Simulation summary

ωB97M-V/SMD//B3LYP-D4 predicts that the first intermediate for Si-O bond breaking with aqueous HF2⁻ as the etching species (SiO2 represented by the SiF3-OSiH3 cluster) (4 further explicit waters, etchant at 1 mol/L, associative path; at this point: adduct) has a Si-O Wiberg bond order (bond to the leaving group) of 0.70, an intrinsic atomic orbital charge on the central Si of 2.05 e and an intrinsic atomic orbital charge on the leaving O of -1.03 e.
ωB97M-V/SMD//B3LYP-D4 predicts that the second transition state in the aqueous cleavage of the Si-O bond of Si(CF3)(OH)2-OSiH3 (a cluster model of a low-k film or a silane's monolayer) by acid hydrolysis with H3O⁺ (3 further explicit waters, etchant at 1 mol/L, associative path; at this point: H transfer) has a Si-O Wiberg bond order (bond to the leaving group) of 0.47, an intrinsic atomic orbital charge on the central Si of 1.75 e and an intrinsic atomic orbital charge on the leaving O of -0.91 e.
ωB97M-V/SMD//B3LYP-D4 predicts that the first transition state encountered when aqueous F⁻ breaks the Si-O bond of Si(OH)2F-OSiH3 (a cluster representing SiO2) (4 further explicit waters, etchant at 1 mol/L, associative path; at this point: Si-F forms) has a Si-O Wiberg bond order (bond to the leaving group) of 0.71, an intrinsic atomic orbital charge on the central Si of 1.96 e, an intrinsic atomic orbital charge on the leaving O of -1.02 e and a Si-F Wiberg bond order (forming bond) of 0.16.
ωB97M-V/SMD//B3LYP-D4 gives the first intermediate in the aqueous cleavage of the Si-O bond of SiF3-OAl(OH)3⁻ (a cluster model of a silicate of Al) by water (helped by H3PO4) (3 further explicit waters, etchant at 1 mol/L, associative path; at this point: adduct) a Si-O Wiberg bond order (bond to the leaving group) of 0.75, an intrinsic atomic orbital charge on the central Si of 1.96 e and an intrinsic atomic orbital charge on the leaving O of -1.04 e.